formula, system, functional, DOS within ~0.2 eV of EF [states/eV per atom]
HfSn2, "(0001) surface slab, thickness of about 13 Å, with substitution of the outermost Sn by Pb", PBEsol, 0.676